Computed values

MS-PBEl gives MgAgHf2Zr2Pd2 [P4mm] ((3,3) superlattice) (remark: doubtful: it includes the strain energy of another functional's geometry) an energy of formation of -0.43 eV/atom.

BLYP predicts that W2B3 [Cmcm] (remark: doubtful: it includes the strain energy of another functional's geometry) has an energy of formation of -0.02 eV/atom.

RPA@r²SCAN predicts that Al2PBi [R-3m] has an energy of formation of -0.14 eV/atom.

DFT-PBEsol gives MgY3Al2 [P4/mmm] an energy of formation of -0.34 eV/atom.

DFT-r2SCAN predicts that Au2InSn [P-3m1] (2 + 2 superlattice) has an energy of formation of -0.22 eV/atom.

PET-MAD-S 1.6 (machine-learned potential) gives SrCuGaN [P4/nmm] an energy of formation of -0.54 eV/atom.

DFT (LDA) gives TiNbPd4Al2 [P-6m2] (1 + 1 superlattice) (remark: doubtful: it includes the strain energy of another functional's geometry) an energy of formation of -0.61 eV/atom.

DFT-HSE06 predicts that MgPd3 [Pmmn] (remark: doubtful: it includes the strain energy of another functional's geometry) has an energy of formation of -0.61 eV/atom.

r²SCAN+rVV10 gives HfTiCo2B6 [C2/m] ((2,2) superlattice) an energy of formation of -0.72 eV/atom.

DFT-PBEsol gives GdLuTi4Ir4 [P4/nmm] ((2,2) superlattice) an energy of formation of -0.76 eV/atom.

rVV10 predicts that Sn2Ge2SSe3 [Pm] ((2,2) superlattice) (remark: doubtful: it includes the strain energy of another functional's geometry) has an energy of formation of -0.36 eV/atom.

MACE-MPA-0 (machine-learned potential) gives TaNbNi3 [P2_1/m] ((2,2) superlattice) an energy of formation of -0.25 eV/atom.

DFT-HSE06 gives Hg4SrBi2 [R-3m] (remark: doubtful: it includes the strain energy of another functional's geometry) an energy of formation of -0.26 eV/atom.

AM05 predicts that ordered Sn0.5Si0.5O2 [I4_1/a] has an energy of formation of -2.08 eV/atom.

DFT-r2SCAN gives Pt2InGaSi2 [P21/m] (2 + 2 superlattice) an energy of formation of -0.54 eV/atom.

DFT-r2SCAN predicts that Cu6InSn [P4/mmm] (1 + 1 superlattice) has an energy of formation of 0.04 eV/atom.